DFT results

With hybrid DFT (HSE06), we obtain for an O vacancy defect paired with a Hf-for-Y substitution (Vac_{O}–Hf_{Y}) in cubic yttrium(III) oxide (charge-state-specific ground-state geometry) (remark: the supercell may bias an open shell's anisotropy; not checked against measurements) a Fermi level above EV at which the stable charge state changes between +1 and 0, for a hydrostatic volume change of -1.5% of 5.089 eV, a Fermi level above EV at which the stable charge state changes between +1 and 0, for a hydrostatic volume change of +1.5% of 5.044 eV, a (+1/0) transition level above the valence band maximum under -2% biaxial (001) in-plane strain, for the lowest-energy orientation of 5.056 eV, a (+1/0) transition level above the valence band maximum under +2% biaxial (001) in-plane strain, for the lowest-energy orientation of 4.994 eV, a defect level E(+1/0) − Ev in the most stable orientation, uniaxially stressed along [110] to -1% strain of 5.062 eV and a defect level E(+1/0) − Ev in the most stable orientation, uniaxially stressed along [110] to +1% strain of 5.051 eV.

Calculations on a polar o-phase (Pca21) Hf0.5Zr0.5O2 (101) film with 8 layers of metal ions and vacuum on both sides (spontaneous polarization along c, Hf and Zr on alternating atomic planes, 2:1 F-for-O exchange, 3 O replaced per 37 Å² of each surface) with LDA on r2SCAN+rVV10 geometries (remark: not checked against measurements; includes the effect of the field from its faces' net charge; it may have no barrier to the lower form; only metastable) yield a slab excess energy over the bulk crystal and isolated HF and H2O at 0 K, divided by the combined area of both faces of -0.878 J/m2 and an energy with respect to the bulk monoclinic (P21/c) phase and isolated HF and H2O molecules at 0 K of -208.9 meV per cation.

With RPBE ΔSCF on r2SCAN+rVV10 geometries, we obtain for a Cl atom (bonded to Si) of intact adsorbed SiCl4 on bare W(110) surface (surface concentration Γ = 0.88 nm⁻²) (remark: its lab check passed, but had no case like this; at best metastable, as a reacted form is lower; a charge-transfer final state, so the main line may lie higher) an EB(Cl 2p3/2) (EF = 0, calibrated to one experimental line) of 200.60 eV.

Calculations on P on N's site next to interstitial N in wurtzite GaN (P63mc) (charge 0, spin 1/2, about Cs symmetry, nucleus: Ga with 4 N at 1.93 to 1.96 Å, 5.07 Å from the atom with the most spin, mean of 2 alike) with PBEsol on HSE06 geometries yield a ⁶⁹Ga nuclear quadrupole coupling eQV_zz/h of -5.37 MHz and a Voronoi spin population of the atom of 0.005 electrons.

Calculations on an O atom (bonded to 3 Ga; 3.33 Å from the defect) (the lower in shift of 2 such) at an O vacancy holding one H (charge +1; as H on metal; the missing O was bonded to 3 Ga; nearest metals Ga at 1.8 Å, Ga at 2.1 Å, Ga at 2.4 Å, Ga at 3.2 Å and Ga at 3.5 Å) in amorphous form of Ga2O3 with DFT (r2SCAN) (remark: not checked against measurements; a learned potential made the glass; without the cell's charged background, about 0.2 eV higher per unit of positive charge; with the core hole its sign may differ) yield an O 1s binding energy shift without final-state effects, relative to the O average in the defect-free film of -0.07 eV and an initial-state chemical shift of the O 1s XPS binding energy from the same atom's defect-free value of 0.05 eV.

With HISS, we obtain for amorphous indium zinc oxide (1:3 In:Zn) with one O replaced by F (remark: a learned potential made the glass; not checked against measurements; the sites that gave a value needn't be typical; some of the neutral vacancies are shallow in r2SCAN, and may ionise in a larger cell) a standard deviation over sites of the Fermi level, counted upwards from the conduction band minimum, at which the ion takes two electrons and parts into a neutral O vacancy and a distant ion (charge +1) of 0.22 eV.

Calculations on the ligand transfer F* + Hacac → acac* + HF, which hands acac to the added Ga atom (originally bonded to 6 F) on GaF3(01-12) carrying one additional GaF3 formula unit (A = 2.01 nm² per surface cell) with ωB97M-V//r2SCAN+rVV10 (remark: r2SCAN+rVV10 missed its lab check on barriers; a bond has opened before the start, over an unknown barrier; a higher saddle may lie on the way; the barrier may be largely the molecule's release from another site; the product has a lower form) yield a largest cumulative energy rise from any state to a later one on the reaction and desorption pathway of 1.56 eV.

Calculations on interstitial Pt (Pt_{i}) in ferroelectric lithium metaniobate with r2SCAN with HSE06 band edges (remark: a lower state may be missing; spin-orbit coupling matters here, and is left out; less sure for a partly filled d or f shell; an unsure finite-size correction; the host's gap is unsure; the guest may have taken a host atom's site) yield a (5+/4+) CTL above the VBM of 1.00 eV, a (5+/4+) CTL below the CBM of 4.03 eV, a (4+/2+) CTL above the VBM of 3.25 eV and a (4+/2+) CTL below the CBM of 1.78 eV.

With RPBE on r2SCAN geometries, we obtain for Zn on Si's site in Pd2Si (P-62m) (the lowest of the inequivalent sites, rich limits set by the pure elements or spontaneous vacancies, ignoring other compounds) (remark: not checked against measurements) a solution energy of Zn under Pd-rich conditions, relative to bulk Zn of -1.54 eV and a solution energy of Zn under Si-rich conditions, relative to bulk Zn of 0.44 eV.

Calculations on gaseous MoCl5(NiPr2) (name: pentachloro(diisopropylamido)molybdenum) with ωB97X-D3(BJ) yield a maximum Cl–Mo–N valence angle of 180 °.

With PBEsol on r2SCAN geometries, we obtain for interstitial Ni (Ni_{i}) in tetragonal Nb4N3 (I4/mmm, #139) (remark: not checked against measurements) a dissolution energy of Ni, referenced to bulk Ni of 1.90 eV.

With r2SCAN+rVV10, we obtain for the reaction Si-Si + H2S → Si-SH + H-Si of one molecule with one Si-Si bond in hydrogenated amorphous silicon (a-Si:H) containing 10% hydrogen (H12Si108 supercell) (for a typical Si–Si bond of 2.41 Å, with 4 Si neighbors on the attacked atom and 4 on the leaving atom, whose other bonds make angles of 90°, 107° and 118° with this bond) (remark: a learned potential made the glass; some cells of the glass have a lower form) a ΔZPE of the pre-reaction complex (vs. free molecule + bare glass) of 0.05 eV, a ΔE_ZPE at the TS (vs. free gas + empty glass) of -0.05 eV and a reaction-energy zero-point correction ΔZPE (free gas and pristine glass as reference) of 0.06 eV.

Calculations on one Sr atom on free-standing monolayer 1T-ZrS2 with two S vacancies, one in each face and as close as they can be with rev-vdW-DF2 on r2SCAN+rVV10 geometries (remark: the same calculation in r2SCAN+rVV10 missed its lab check; includes a lasting relaxation of the sheet; the empty opening is metastable) yield an E_bind at the most favourable binding site, free-atom reference, positive when bound of 3.54 eV, a transition-state energy for penetration relative to the free atom of -1.90 eV, an energy at the most stable site relative to an adatom on the pristine sheet of 0.24 eV and an energy of the penetration transition state referenced to the adatom on the pristine sheet of 1.88 eV.

With harmonic transition-state theory on RPBE//rev-vdW-DF2, we obtain for the reaction AlI3* → AlI2* + I* on Al-terminated θ-CuAl2(001) precovered with 2.2 Me-amd per nm² (1.83 nm² cell, Me-amd: N,N'-dimethylacetamidinate) (remark: the layer has a lower arrangement that the search missed; the layer rearranges into a higher form than its reference, and a lower one may exist; may be too fast, as any rise to the separated fragments isn't counted) a decadic logarithm of the reactive sticking coefficient at 300 °C in the absence of blocking by the layer of -4.6.

Calculations on an O vacancy with added 2 H near the interface of monoclinic HfO2(001) on amorphous SiO2 (5.9 Å into the monoclinic HfO2 from interface 1) with HISS (remark: one site in one model; shallow levels aren't counted; the passivant doesn't stay bonded at the defect; its depth differs with its charge) yield a stable charge q for EF at the VBM of monoclinic HfO2 of 4 e and an equilibrium charge state q for EF at the monoclinic HfO2 CBM of -4 e.

With HSE06 on r2SCAN geometries, we obtain for an O atom (bonded to 1 In and 3 Ga; 3.35 Å from the defect) at interstitial H (charge -1; as H on metal; nearest metals In at 1.7 Å, In at 2.7 Å, In at 2.9 Å, In at 3.3 Å and In at 3.4 Å) in amorphous In-Ga-O with In:Ga = 2:1 (remark: such values missed their lab check; a learned potential made the glass; usually not the lowest form at this charge; includes a lasting rearrangement of the glass) a ¹⁷O quadrupolar coupling constant C_Q of 3.20 MHz.

With HISS, we obtain for Mg on Si's site next to Si on C's site in 4H-SiC (P63mc) (on the quasi-cubic site of C and the quasi-cubic site of Si, net spin 2 μB at charge +2 and 1 μB at charge +1, in a metastable form at charge +1) (remark: one charge is never the lowest (negative U); it has rearranged away from the named sites; such barriers missed their lab check, and real ones can be far lower) a Marcus barrier for electron capture in charge state +2 of 0.53 eV, a classical barrier to hole trapping by the defect in charge state +1, from configuration-coordinate curves of 2.42 eV and an Eb (Marcus), hole capture, q = +1 of 2.45 eV.

Calculations on MeOH adsorbed on bare tetragonal SrTiO3(001), SrO-ended (coverage 0.83 per nm², reacted: split into CH3O (on Sr) and H (on O), 1 O-H bond opened) with rev-vdW-DF2//r2SCAN+rVV10 (remark: not checked against measurements; the real surface's reconstruction is left out) yield a reaction energy for chemisorption from the gas, with reaction at the surface (negative = exothermic) of -1.40 eV.

Calculations on C* on Ir(111) with 7.8 pre-adsorbed CO* per nm² (lateral cell area: 1.03 nm²) with optB88-vdW//rev-vdW-DF2 (remark: the same calculation in rev-vdW-DF2 missed its lab check on clean surfaces) yield an energy of formation from CH4(g) and H2(g) of 1.90 eV and a shift in adsorption energy vs. the clean surface (positive if weaker) of 0.44 eV.

Calculations on the aqueous conversion of [Ge(C3H2O4)2(OH)(H2O)]⁻ (octahedral, singlet, ligand bound by 4 carboxyl O) to [Ge(C3H2O4)2(OH)]⁻ (trigonal bipyramidal, singlet, ligand bound by 4 carboxyl O) (balanced by liquid water; ligand, in any protonation state: malonate) with LC-ωPBE-D3(BJ)/SMD//B3LYP-D4 with no outer waters (remark: not checked against measurements) yield a standard Gibbs free energy change at 25 °C of 3.2 kJ mol⁻¹.

With RPBE//rev-vdW-DF2, we obtain for Rh(CH3C(O)CHC(CH2)O)(CO)2* → Rh(CO)2* + CH3C(O)CHC(CH2)O* on Rh(100) a forward barrier Ea,fwd, referenced to the adsorbed reactant of 0.38 eV.

With DFT (PBEsol), we obtain for the Pt impurity on the (111) surface of cubic copper (Cu) (Fm-3m, #225) (unreconstructed vicinal (332) surface, close-packed B-type steps (triangular microfacet), terrace width 11.7 Å, Pt adatom in an fcc hollow site on the terrace, one per 7.6 Å of step length) (remark: converged only to about 0.04 eV) a WF shift vs. the pristine surface of 0.00 eV.

With r2SCAN+rVV10, we obtain for ZrO2:(Nb,N) in the polar Pca2₁ phase, 6.25% cation-site Nb and 3.12% anion-site N (unstressed, a single quasi-random Zr30Nb2O62N2 supercell, uniform P reversal in which polar and spacer layers trade places) (remark: not checked against measurements) an E_reversed − E_initial (dopants fixed in place) of 2.8 meV per formula unit and a half of the polarisation reversal 2P_s along the c-axis of 54.3 μC cm⁻².

With HSE06 on r2SCAN geometries, we obtain for an O atom (bonded to 3 Ga at 1.88 to 1.92 Å) in amorphous Ga-Zn-O with Ga:Zn = 5:1 (defect-free quenched configuration #6) (remark: such values missed their lab check; a learned potential made the glass) a ¹⁷O quadrupolar coupling constant C_Q of 6.69 MHz.